DFT results

LiCuPdCl₆ in P4₂nm, #102 by DFT-r2SCAN => E_f -0.94 eV atom⁻¹
YRu₂Al₁₀ in Cmcm, #63 by DFT-r2SCAN => ρ × λ (worst axis) 46.1 ×10⁻¹⁶ Ω m²
YZrSi2 in Amm2 by DFT-r2SCAN => dip position in the reflection spectrum 560 nm, reflectivity at the dip 43 %
La₂Ni₃P₄ in P4̄m2, #115 by DFT-r2SCAN => bare intraband plasma frequency ħω_p 3.34 eV, smallest principal value of unscreened ħω_p 2.51 eV, ħω of the lowest plasmon 16.25 eV, opaque-surface solar absorptance α_sol 53 %, T_lum (film thickness 10 nm) 32 %, bandwidth of hyperbolic dispersion 0.00 eV